Calculated properties

optB88-vdW on rev-vdW-DF2 geometries predicts that an ordered monolayer of the phosphonic acid C6H7O3P (R-PO(OH)2 → RPO3* + H2, R = phenyl) on bare Ru(0001) surface (Γ = 4.54 molecules nm⁻², 2/cell) (remark: not checked against measurements; noisy by about 0.05 eV) has a Φ_bare of 5.32 eV. BEEF-vdW on rev-vdW-DF2 geometries gives an ordered monolayer of the thiol C8H18S (R-SH → RS* + ½ H2, R = octyl) on bare Ir(111) (3.93 molecules per nm², 1 per cell) (remark: not checked against measurements) a Φ_bare of 5.72 eV. optB88-vdW on rev-vdW-DF2 geometries gives an ordered monolayer of the phosphonic acid C6H7O3P (R-PO(OH)2 → RPO3* + H2, R = phenyl) on bare W(110) surface (Γ = 4.72 molecules nm⁻², 2/cell) (remark: not checked against measurements; noisy by about 0.05 eV) a Φ_bare of 5.06 eV. optB88-vdW on rev-vdW-DF2 geometries gives an ordered monolayer of the sulfonic acid C4H10O3S (R-SO3H → RSO3* + ½ H2, R = butyl) on bare Mo(110) surface (Γ = 4.09 molecules nm⁻², 2/cell) (remark: not checked against measurements; noisy by about 0.05 eV) a Φ_bare of 4.85 eV. optB88-vdW on rev-vdW-DF2 geometries predicts that an ordered monolayer of the sulfonic acid C12H26O3S (R-SO3H → RSO3* + ½ H2, R = dodecyl) on bare TiN(100) (4.48 molecules per nm², 2 per cell) (remark: not checked against measurements; noisy by about 0.05 eV) has a Φ_bare of 3.18 eV. optB88-vdW on rev-vdW-DF2 geometries gives an ordered monolayer of the thiol C4H10S (R-SH → RS* + ½ H2, R = butyl) on bare Rh(111) surface (Γ = 4.02 molecules nm⁻², 1/cell) (remark: not checked against measurements; noisy by about 0.05 eV) a Φ_bare of 5.46 eV. optB88-vdW on rev-vdW-DF2 geometries gives an ordered monolayer of the carboxylic acid C9H18O2 (R-COOH → RCOO* + ½ H2, R = octyl) on bare Ta(110) surface (Γ = 3.72 molecules nm⁻², 2/cell) (remark: not checked against measurements; noisy by about 0.05 eV) a Φ_bare of 4.99 eV. r2SCAN+rVV10 on rev-vdW-DF2 geometries predicts that an ordered monolayer of the thiol C7H8S (R-SH → RS* + ½ H2, R = benzyl) on bare Cu(111) surface (Γ = 5.21 molecules nm⁻², 2/cell) (remark: not checked against measurements) has a Φ_bare of 4.95 eV. r2SCAN+rVV10 on rev-vdW-DF2 geometries gives an ordered monolayer of the thiol C2H6S (R-SH → RS* + ½ H2, R = ethyl) on bare Ag(111) surface (Γ = 4.63 molecules nm⁻², 1/cell) (remark: not checked against measurements) a Φ_bare of 4.53 eV. optB88-vdW on rev-vdW-DF2 geometries gives an ordered monolayer of the thiol C12H10S (R-SH → RS* + ½ H2, R = biphenyl-4-yl) on bare Pt(111) surface (Γ = 5 molecules nm⁻², 2/cell) (remark: not checked against measurements; noisy by about 0.05 eV) a Φ_bare of 6.00 eV. optB88-vdW on rev-vdW-DF2 geometries gives an ordered monolayer of the carboxylic acid C3H6O2 (R-COOH → RCOO* + ½ H2, R = ethyl) on bare Co(0001) (5.44 molecules per nm², 2 per cell) (remark: not checked against measurements; noisy by about 0.05 eV) a Φ_bare of 5.22 eV. BEEF-vdW on rev-vdW-DF2 geometries gives an ordered monolayer of the thiol C8H18S (R-SH → RS* + ½ H2, R = octyl) on bare Au(111) surface (Γ = 4.58 molecules nm⁻², 1/cell) (remark: not checked against measurements; without the herringbone reconstruction) a Φ_bare of 5.34 eV.